Simulation summary

When tetragonal Nb₅Te₄ (I4/m) (-1% (001) biaxial strain) is calculated with PBEsol, the near-Fermi-level density of states (DOS, window half-width ≈ 0.2 eV) is 0.601 states/eV per atom, the strain energy is 2.575 meV atom⁻¹ and the direction-averaged in-plane stress σip (positive for tension) is -1.778 GPa.
We ran r2SCAN+rVV10 on rhombohedral In₄CuAu₂ (R-3m) and found that its near-Fermi-level density of states (DOS, window half-width ≈ 0.2 eV) is 0.364 states/eV per atom.
We ran vdW-DF3-opt1 on monoclinic HgSn₂Cd₂Te₅ (Cm) and found that its near-Fermi-level density of states (DOS, window half-width ≈ 0.2 eV) is 0.266 states/eV per atom.
When orthorhombic PtRuTa₂ (Cmmm) (uniaxial ε_[001] = +1.6%, ε⊥ = 0) is calculated with PBEsol, the near-Fermi-level density of states (DOS, window half-width ≈ 0.2 eV) is 0.551 states/eV per atom, the strain energy is 3.946 meV atom⁻¹ and the σ (uniaxial, tension positive) is 5.360 GPa.
When 1T-SiTe₂ (P-3m1) is calculated with r2SCAN+rVV10, the near-Fermi-level density of states (DOS, window half-width ≈ 0.2 eV) is 0.413 states/eV per atom and the ⟨vF⟩ is 5.123 10⁵ m/s.
We ran PBEsol on ScRhIn5 (P4/mmm) (+1% uniaxial strain along [100]) and found that its near-Fermi-level density of states (DOS, window half-width ≈ 0.2 eV) is 0.333 states/eV per atom, its strain energy is 0.742 meV atom⁻¹ and its σ (uniaxial, tension positive) is 1.166 GPa.
We ran vdW-DF-C09 on hexagonal Ni₂Ge (P6₃/mmc) and found that its near-Fermi-level density of states (DOS, window half-width ≈ 0.2 eV) is 0.625 states/eV per atom.
We ran MS0 on monoclinic Ir₂Ru₃Si₅ (C2/m) and found that its near-Fermi-level density of states (DOS, window half-width ≈ 0.2 eV) is 0.180 states/eV per atom.